Computed values

Formula; Space group; Functional; C11 [GPa]; C12 [GPa]; C44 [GPa]
SiC₂N₄; Pn-3m, #224; PBEsol; 105.3; 108.3; -4.90